{"formula": "a single Ni adatom on Cu(111) under 3% of biaxial tension", "xc": "RPBE", "remark": "not checked against measurements", "lowest hopping diffusion barrier [eV]": 0.045}
{"formula": "one adsorbed vanadium atom on a dimerized Si(100)-(2×1) surface whose dimer atoms each carry a single chlorine atom", "xc": "r2SCAN+rVV10", "remark": "this method missed its lab check on barriers; a lower site may have been missed; the adatom is metastable, as it's lower once it enters or rearranges the surface; it may sink or react before it hops; may depend on the cell and k-mesh", "lowest hopping diffusion barrier [eV]": 0.987}